{"formula": "ordered Al0.25In0.25Ga0.5Sb", "sg": "P-42m, #111", "xc": "revPBE+D3(BJ)", "remark": "doubtful: it includes the strain energy of another functional's geometry", "energy relative to the composition-weighted average of Al3InSb4 and InGa3Sb4 in their P-43m forms [meV per atom]": 2.153}